Computed values

r²SCAN run on iridium rhodium sulfide Ir2RhS8 (P-1) finished: ΔHf = -0.5 eV per atom
r²SCAN run on barium strontium germanide BaSrGe2 (Pmc21) finished: ΔHf = -0.7 eV per atom
HSE run on intermetallic Mo3IrPtAl3 (P3) finished: ΔHf = -0.3 eV per atom
r²SCAN run on NbAu2Ag (P4/mmm) finished: ΔHf = -0.1 eV per atom
r²SCAN+D3(BJ)-ATM run on Y3ScC2Se2 (P3m1) (remark: doubtful: it includes the strain energy of another functional's geometry) finished: ΔHf = -1.4 eV per atom
GGA-PBEsol run on zirconium titanium iron arsenide Zr3TiFe2As3 (Amm2) finished: ΔHf = -0.9 eV per atom
PET-OMat-S (machine-learned potential) run on intermetallic V5Co8 (R-3m) finished: ΔHf = -0.1 eV per atom
MACE-MPA-0 (machine-learned potential) run on intermetallic TiCrIrZn (F-43m) finished: ΔHf = -0.3 eV per atom
GGA-PBEsol run on BaSr3Zr2S4Te4 (Amm2) finished: ΔHf = -1.7 eV per atom
r²SCAN+SOC run on Y4BSe2S (Cmmm) finished: ΔHf = -1.7 eV per atom
GGA-PBEsol run on intermetallic Cd3Y3Au2Ag (P-62m) finished: ΔHf = -0.6 eV per atom
r²SCAN run on intermetallic TiRhPtZn (I-4m2) finished: ΔHf = -0.9 eV per atom
GGA-PBEsol run on PdWP2 (P63/mmc) finished: ΔHf = -0.5 eV per atom
GGA-PBEsol run on intermetallic Mg4Ag3Sn (R-3m) finished: ΔHf = -0.2 eV per atom
r²SCAN run on RbKMg2BiSb (Imm2) finished: ΔHf = -0.7 eV per atom
GGA-PBEsol run on InGaAl4As6 (Cm) finished: ΔHf = -0.4 eV per atom
r²SCAN run on Hf3Ga3Al4Tl2 (F222) finished: ΔHf = -0.2 eV per atom
MS-B86bl run on KHfBr2Cl (Cmcm) (remark: doubtful: it includes the strain energy of another functional's geometry) finished: ΔHf = -1.3 eV per atom
HSE run on In4S3Se3 (C2) finished: ΔHf = -0.6 eV per atom
PET-OMat-S (machine-learned potential) run on intermetallic YAgIn (P-62m) finished: ΔHf = -0.5 eV per atom
DFT-LDA run on BaSr3Sb2O (I4mm) finished: ΔHf = -1.8 eV per atom
WC run on barium nickel oxide Ba2NiO4 (I4/mmm) (remark: doubtful: it includes the strain energy of another functional's geometry) finished: ΔHf = -2.1 eV per atom
HSE06+D3(BJ) run on intermetallic TiBi (P4/nmm) (remark: doubtful: it includes the strain energy of another functional's geometry) finished: ΔHf = -0.2 eV per atom
GGA-PBEsol run on lead telluride PbTe2 (I4/mcm) finished: ΔHf = -0.2 eV per atom
r²SCAN+SOC run on In4P2AsSb (Amm2) (remark: doubtful: it includes the strain energy of another functional's geometry) finished: ΔHf = -0.3 eV per atom
HSE run on SnGe7C2 (I-4m2) (remark: doubtful: it includes the strain energy of another functional's geometry) finished: ΔHf = 0.6 eV per atom
r²SCAN run on barium chromium sulfide BaCrS2 (P4/nmm) (remark: doubtful: it includes the strain energy of another functional's geometry) finished: ΔHf = -1.6 eV per atom
HSE run on intermetallic SrZn2InGa (Imm2) (remark: doubtful: it includes the strain energy of another functional's geometry) finished: ΔHf = -0.3 eV per atom
PET-OMAD-S (machine-learned potential) run on intermetallic V5Ga3 (I-4m2) finished: ΔHf = -0.2 eV per atom
r²SCAN+SOC run on intermetallic CaTi2Ga4 (I4/mmm) finished: ΔHf = -0.5 eV per atom
HSE06+D3(BJ) run on Bi3InSb2Te9 (Cm), sheet, 1 layer (remark: doubtful: it includes the strain energy of another functional's geometry) finished: ΔHf = -0.1 eV per atom
SCAN run on Ca2Sb2O2Se3 (C2/m) finished: ΔHf = -1.6 eV per atom